First-principles data

Q: What does harmonic transition-state theory on r²SCAN+rVV10//rev-vdW-DF2 give for CH3CH2OH* → CH3CHOH* + H* on Ir(111) with 1.9 hfac ligands per nm² preadsorbed (1.61 nm² cell, hfac: hexafluoroacetylacetonate) (remark: the same calculation in rev-vdW-DF2 missed its lab check on clean surfaces' barriers; the barrier may be too high, as the path starts above the reactants' lowest state)?
A: The log10 of the forward rate constant in s⁻¹ (200 °C) is 3.1, the log10 of the forward rate constant in s⁻¹ (300 °C) is 4.9, the log10 of the forward rate constant in s⁻¹ (400 °C) is 6.2 and the log10 of the backward rate constant in s⁻¹ (300 °C, per site at unit coverages) is 4.4.

Q: What does harmonic transition-state theory on r²SCAN+rVV10//rev-vdW-DF2 give for the AlH(CH3)2* + Ti(CH3)Cl3* → AlH(CH3)2Cl* + Ti(CH3)Cl2* step on the (110) surface of Al3Ti with Al termination (remark: the same calculation in rev-vdW-DF2 missed its lab check on barriers; may include the slab's own magnetism)?
A: The log10 of the forward rate constant in s⁻¹ (200 °C, per site at unit coverages) is 8.0, the log10 of the forward rate constant in s⁻¹ (300 °C, per site at unit coverages) is 8.9, the log10 of the forward rate constant in s⁻¹ (400 °C, per site at unit coverages) is 9.6 and the log10 of the backward rate constant in s⁻¹ (300 °C, per site at unit coverages) is 10.0.

Q: What does harmonic transition-state theory on rev-vdW-DF2 give for TaCl5* → TaCl4* + Cl* on Ta-precovered, Al-terminated Al3Ta(110) (17.9 Ta/nm²) (1.4 nm² surface supercell) (remark: this method missed its lab check on clean surfaces' barriers; an adsorbed state may be short-lived; it may split as it lands; may be too fast, as any rise to the separated fragments isn't counted; further bonds break past the saddle)?
A: The log10 of the forward rate constant in s⁻¹ (200 °C) is 12.3, the log10 of the forward rate constant in s⁻¹ (300 °C) is 12.4 and the log10 of the forward rate constant in s⁻¹ (400 °C) is 12.4.

Task: estimate the harmonic transition-state theory on optB88-vdW//rev-vdW-DF2 result for the reaction W(C6H6)2* + O* → W(C6H6)* + cyclo[CH(O)CHCHCHCHCH]* on W(110) (remark: the same calculation in rev-vdW-DF2 missed its lab check on barriers; only an estimate, as no saddle converged).
Answer: log10 of the forward rate constant in s⁻¹ (200 °C, per site at unit coverages) -2.4, log10 of the forward rate constant in s⁻¹ (300 °C, per site at unit coverages) 0.2 and log10 of the forward rate constant in s⁻¹ (400 °C, per site at unit coverages) 2.0

Task: estimate the harmonic transition-state theory on rev-vdW-DF2 result for the reaction Al(iPr-amd)(C2H5)* → Al(iPr-amd)* + C2H5* on Al/Cu-terminated θ-CuAl2(101) (iPr-amd: N,N'-diisopropylacetamidinate) (remark: this method missed its lab check on barriers).
Answer: log10 of the forward rate constant in s⁻¹ (200 °C) 4.1, log10 of the forward rate constant in s⁻¹ (300 °C) 5.7, log10 of the forward rate constant in s⁻¹ (400 °C) 6.9 and log10 of the backward rate constant in s⁻¹ (300 °C, per site at unit coverages) 7.4

Q: What does harmonic transition-state theory on optB88-vdW//rev-vdW-DF2 give for the step CH3CH2I* → C2H5* + I* on COD-precovered Ru(0001) (1.3 COD/nm²) (1.59 nm² cell, cod: 1,5-cyclooctadiene) (remark: the same calculation in rev-vdW-DF2 missed its lab check on clean surfaces' barriers; further bonds break past the saddle)?
A: The log10 of the forward rate constant in s⁻¹ (200 °C) is 11.9, the log10 of the forward rate constant in s⁻¹ (300 °C) is 12.0, the log10 of the forward rate constant in s⁻¹ (400 °C) is 12.1 and the log10 of the backward rate constant in s⁻¹ (300 °C, per site at unit coverages) is -1.0.

Task: estimate the harmonic transition-state theory on rev-vdW-DF2 result for the reaction Al(acac)Cl2* → Al(acac)Cl* + Cl* on Al/Cu-terminated η2-CuAl(001) (axes b < c < a) (acac: acetylacetonate) (remark: this method missed its lab check on barriers; the saddle has no imaginary mode on a rigid slab).
Answer: log10 of the forward rate constant in s⁻¹ (200 °C) 12.1, log10 of the forward rate constant in s⁻¹ (300 °C) 12.2, log10 of the forward rate constant in s⁻¹ (400 °C) 12.2, log10 of the backward rate constant in s⁻¹ (300 °C, per site at unit coverages) 9.4 and log10 of the reaction probability per collision from the gas (300 °C) 0.0

Task: estimate the harmonic transition-state theory on optB88-vdW//rev-vdW-DF2 result for CH3NCH2* dissociation into CH3NCH* + H* on ScSi(010) (Sc/Si termination, c < a < b setting) (remark: the same calculation in rev-vdW-DF2 missed its lab check on barriers).
Answer: log10 of the forward rate constant in s⁻¹ (200 °C) 6.8, log10 of the forward rate constant in s⁻¹ (300 °C) 7.9, log10 of the forward rate constant in s⁻¹ (400 °C) 8.8, log10 of the backward rate constant in s⁻¹ (300 °C, per site at unit coverages) 7.3 and log10 of the reaction probability per collision from the gas (300 °C) 0.0

Q: What does harmonic transition-state theory on rev-vdW-DF2 give for the reaction SiCl2F* → SiCl2* + F* on Si-terminated HfSi(210) (axes b < c < a) (remark: this method missed its lab check on barriers)?
A: The log10 of the forward rate constant in s⁻¹ (200 °C) is 6.9, the log10 of the forward rate constant in s⁻¹ (300 °C) is 8.0, the log10 of the forward rate constant in s⁻¹ (400 °C) is 8.7 and the log10 of the backward rate constant in s⁻¹ (300 °C, per site at unit coverages) is 7.4.

Task: estimate the harmonic transition-state theory on r²SCAN+rVV10//rev-vdW-DF2 result for the reaction Zr(MeCp)* + H* → Zr* + MeCpH* on Al-terminated D023-ZrAl3(110) (MeCpH: 1-methylcyclopentadiene) (remark: the same calculation in rev-vdW-DF2 missed its lab check on barriers; the path's real top is probably higher; a lower minimum lies just before the saddle; only an estimate, as no saddle converged).
Answer: log10 of the forward rate constant in s⁻¹ (200 °C, per site at unit coverages) -20.9, log10 of the forward rate constant in s⁻¹ (300 °C, per site at unit coverages) -15.0 and log10 of the forward rate constant in s⁻¹ (400 °C, per site at unit coverages) -10.9

Q: What does harmonic transition-state theory on RPBE//rev-vdW-DF2 give for CH2* → CH* + H* on Al/Ir-terminated IrAl(110) with 5.9 preadsorbed Al(CH3) per nm² (1.02 nm² surface supercell) (remark: the layer rearranges into a higher form than its reference, and a lower one may exist; may be too fast, as any rise to the separated fragments isn't counted)?
A: The log10 of the forward rate constant in s⁻¹ (200 °C) is 4.4, the log10 of the forward rate constant in s⁻¹ (300 °C) is 5.9 and the log10 of the forward rate constant in s⁻¹ (400 °C) is 7.0.

Q: What does harmonic transition-state theory on RPBE//rev-vdW-DF2 give for the elementary step CH3CCCHCCHCH* → CHCHCCHC* + CH3C* on CoSi2(110) with mixed Co/Si termination?
A: The log10 of the forward rate constant in s⁻¹ (200 °C) is -1.2, the log10 of the forward rate constant in s⁻¹ (300 °C) is 1.1, the log10 of the forward rate constant in s⁻¹ (400 °C) is 2.7 and the log10 of the backward rate constant in s⁻¹ (300 °C, per site at unit coverages) is 2.2.